| Formula | System | Theory | Remark | Lower-interface work of adhesion, MoSi2/TaN [J/m^2] | Adhesion work between TaN and the top MoSi2 [J/m^2] |
|---|---|---|---|---|---|
| C11b-MoSi2(110)/B1-TaN(111) (7 atomic planes, N-terminated)/C11b-MoSi2(110) stack | stacking sequence from the bottom, 3:7:3 surface-cell match, coherency strain at most 3.3%, relative azimuthal rotation of close-packed rows between neighbours 19° then 19° | DFT-PBEsol | the same calculation in r2SCAN missed its lab check; an idealized interface; a layer is distorted or partly rebuilt; this functional has a lower form; counted to the lower form of the bare face | 1.43 | 1.32 |